GGA-PBEsol predicts that Pb3Ge2Se5 (space group R-3m) (at 2 GPa) has a volume change of -3.191 %.
GGA-PBE predicts that GaAl7N8 (space group P3m1, no. 156) (at 4.5 gigapascals) has a volume change of -2.224 %.
GGA-PBEsol predicts that NbMoN2 (space group P-6m2) (at 7.5 GPa) has a volume change of -2.010 %.
r²SCAN+rVV10 gives SnZnO2 (space group P4mm, no. 99) (at 3 gigapascals) a volume change of -9.194 %.
GGA-PBE gives BVSi2 (space group R3m, no. 160) (at 4 gigapascals) a volume change of -2.708 %.
GGA-PBE predicts that BaPd2P2 (space group P4/mmm) (at 2 GPa) has a volume change of -3.042 %.
GGA-PBEsol gives Ga3N2P (space group P6_3mc, no. 186) (at 6 gigapascals) a volume change of -4.115 %.
GGA-PBEsol gives TaVSe5 (space group I4mm, no. 107) (at 3 gigapascals) a volume change of -6.735 %.